Calculated properties

Sr2Cu3Ga4Ge in P-4m2; HISS; density of states within about 0.4 eV of the Fermi level: 0.316 states/eV per atom
TaCoAl₅ in P4/mmm, No. 123, Cu replacing Co (Cu_Co), 1/4 substitution; LDA; density of states within about 0.4 eV of the Fermi level: 0.491 states/eV per atom
Nb₃Si₂ in P4/mbm, No. 127, Re replacing Si (Re_Si), 1/12 substitution; HSE06; density of states within about 0.4 eV of the Fermi level: 0.401 states/eV per atom
Fe₂GaAl in Fm3̄m, No. 225, neutral Al-on-Ga antisite defect (Al_Ga), supercell size: 32 atoms; SCAN+rVV10 (remark: doubtful: the cells may be in different spin or electronic states, so their differences needn't come from the stated change); density of states within about 0.4 eV of the Fermi level: 0.549 states/eV per atom; spin polarisation near the Fermi level: -41.00 %; net spin moment of the cell: 11.21 μB; largest spin moment on one atom: 1.645 μB
CeAgAs2 in P4/nmm, neutral Ag-on-Ce antisite, 32-atom cell; PBEsol (remark: doubtful); density of states within about 0.4 eV of the Fermi level: 2.018 states/eV per atom
TiPt8 in I4/mmm, Au substituting for Pt (next to 11 Pt and 1 Ti), 6.25% Au; r2SCAN-L; density of states within about 0.4 eV of the Fermi level: 0.809 states/eV per atom
Fe13Ge3 in Pm-3m, Sc substituting for Fe (site 1 of 4), 1 in 26; rMS-RPBEl; density of states within about 0.4 eV of the Fermi level: 0.737 states/eV per atom; spin polarisation near the Fermi level: -33.24 %; net spin moment of the cell: 58.87 μB; largest spin moment on one atom: 2.700 μB
Zr₇C₃N₄ in Cm, No. 8, neutral vacant C site (Va_C) (site 2 of 3), supercell size: 42 atoms; SOGGA; density of states within about 0.4 eV of the Fermi level: 0.271 states/eV per atom
Sr2YRh4Sb3 in P-4m2, neutral Rh vacancy (site 3 of 3), 30-atom cell; PBEsol; density of states within about 0.4 eV of the Fermi level: 0.649 states/eV per atom
TaW3S2Se6 in Pmm2, neutral W vacancy (site 2 of 3), 24-atom cell; r2SCAN; density of states within about 0.4 eV of the Fermi level: 0.259 states/eV per atom
Pt₂Se₃Te in Pm, No. 6, Bi replacing Te (Bi_Te), 1/4 substitution; rVV10; density of states within about 0.4 eV of the Fermi level: 0.321 states/eV per atom
Sr₂MnO₃F in P4/nmm, No. 129, K replacing Sr (K_Sr) (next to 5 F and 4 O), 25% K substitution; r2SCAN+SOC (remark: not the ground state); density of states within about 0.4 eV of the Fermi level: 0.115 states/eV per atom; net spin moment of the cell: 6.998 μB; largest spin moment on one atom: 3.397 μB; largest orbital moment on one atom, in size: 0.014 μB
GdRu2Si2 in I4/mmm, Ga substituting for Si, 10% Ga; PBEsol+SOC; density of states within about 0.4 eV of the Fermi level: 0.583 states/eV per atom; net spin moment of the cell: 35.47 μB; largest spin moment on one atom: 6.775 μB; largest orbital moment on one atom, in size: 0.026 μB
Ti4NbAl11 in P4mm, neutral Ti vacancy (site 4 of 4), 64-atom cell; optB88-vdW; density of states within about 0.4 eV of the Fermi level: 0.422 states/eV per atom
RhCu₇ in Fm3̄m, No. 225, neutral H interstitial (Hᵢ), supercell size: 32 atoms; r2SCAN; density of states within about 0.4 eV of the Fermi level: 0.403 states/eV per atom
VRu₂Si in P4/mmm, No. 123; HISS; density of states within about 0.4 eV of the Fermi level: 0.207 states/eV per atom; spin polarisation near the Fermi level: 93.62 %; largest spin moment on one atom: 1.382 μB
YSc₆Se₇S in P4̄m2, No. 115, middle pair; r2SCAN; density of states within about 0.4 eV of the Fermi level: 0.494 states/eV per atom
V₁₂CuGe₃ in Pmmm, No. 47; HSE06; density of states within about 0.4 eV of the Fermi level: 0.872 states/eV per atom
Al8Ge in I4/mmm, Ga substituting for Al (next to 11 Al and 1 Ge), 1 in 24; PBEsol; density of states within about 0.4 eV of the Fermi level: 0.434 states/eV per atom
Sn₂Si₅C in Pm, No. 6, neutral Sn-on-Si antisite defect (Sn_Si) (site 4 of 5), supercell size: 32 atoms; optB86b-vdW; density of states within about 0.4 eV of the Fermi level: 0.240 states/eV per atom
MgSc₃O in Pm3̄m, No. 221, neutral vacant Sc site (Va_Sc), supercell size: 40 atoms; PBEsol; density of states within about 0.4 eV of the Fermi level: 0.784 states/eV per atom
CaMo₂Ge₂C in P4/mmm, No. 123; N12; density of states within about 0.4 eV of the Fermi level: 0.504 states/eV per atom
VPdS₂ in P6̄m2, No. 187; OFR2; density of states within about 0.4 eV of the Fermi level: 0.620 states/eV per atom
Zr₃N in R3̄c, No. 167; HISS; density of states within about 0.4 eV of the Fermi level: 0.540 states/eV per atom
Zr₃Ta₄C₇ in P1, No. 1; vdW-DF3-opt1; density of states within about 0.4 eV of the Fermi level: 0.281 states/eV per atom
Y₅Bi₄S in I4/m, No. 87, neutral S-on-Bi antisite defect (S_Bi), supercell size: 30 atoms; LDA; density of states within about 0.4 eV of the Fermi level: 0.332 states/eV per atom
WPd12In3 in P4/mmm, neutral Pd vacancy (site 4 of 5), 32-atom cell; rVV10; density of states within about 0.4 eV of the Fermi level: 0.559 states/eV per atom
TiW3 in Fm-3m, neutral Ti vacancy, 32-atom cell; SCAN+rVV10; density of states within about 0.4 eV of the Fermi level: 0.729 states/eV per atom
La₂Pt₄SnSi₃ in P4̄m2, No. 115, neutral vacant Si site (Va_Si) (5-fold site), supercell size: 30 atoms; HSE06; density of states within about 0.4 eV of the Fermi level: 0.403 states/eV per atom
CoAg₃Al₃ in R3m, No. 160, neutral vacant Al site (Va_Al) (site 3 of 3), supercell size: 28 atoms; PBEsol; density of states within about 0.4 eV of the Fermi level: 0.516 states/eV per atom; spin polarisation near the Fermi level: -23.29 %
SrLaSi₃ in Cmcm, No. 63, neutral La-on-Sr antisite defect (La_Sr), supercell size: 30 atoms; OFR2; density of states within about 0.4 eV of the Fermi level: 0.559 states/eV per atom
Hf₄TaSSe₉ in P1, No. 1, neutral vacant Se site (Va_Se) (site 5 of 9), supercell size: 30 atoms; HISS; density of states within about 0.4 eV of the Fermi level: 0.083 states/eV per atom